{"compound": "NbOI2-type NbOBr2 monolayer", "system": "initialized with a polar distortion and relaxed", "method": "r2SCAN+rVV10", "lattice constant along the metal-oxygen chain axis [Å]": 3.869, "lattice constant along the halogen-bridged axis [Å]": 6.999, "metal dimerization (long minus short metal-metal distance across the halogen bridges) [Å]": 0.998}